Simulation summary

Q: What does r2SCAN on r2SCAN+rVV10 geometries give for an O atom (bonded to H and C, and to Hf of the surface; donating 2 H bonds to O) of intact adsorbed 2,2,6,6-tetramethyl-3,5-heptanedione (enol) on hydroxylated monoclinic HfO2(-111) surface (2.3 terminal OH/nm², 2.3 bridging OH/nm²) (coverage 0.57 × 10¹⁴ cm⁻²) (remark: at best metastable, as a reacted form is lower)?
A: The Q_Bader of O (ground state) is -1.27 e, the Bader charge on core-ionised O, counting the hole's positive charge is -0.79 e and the Bader electrons gained by the adsorbate upon core-hole creation (overestimates the charge transfer) is 0.13.

Task: estimate the r2SCAN on r2SCAN+rVV10 geometries result for a surface O atom (bonded to 2 Zr, and to Hf of the adsorbate; 0.8 Å below the adsorbate-free surface's top heavy atom; one of 2 alike) beside the adsorbed product of the step O-HfCl3* + H2O → O-HfCl2(OH)* + HCl (earlier: HfCl4 binds at O-H and loses Cl as HCl) on hydroxyl-covered monoclinic ZrO2(001) with a bridging OH density of 7.5 × 10¹⁴ cm⁻² (coverage 0.93 × 10¹⁴ cm⁻²) (remark: the product may have lower forms).
Answer: Q_Bader of O (ground state) -1.31 e, Bader charge on core-ionised O, counting the hole's positive charge -0.81 e and spread of the O 1s initial-state shifts across like atoms (highest minus lowest) 0.25 eV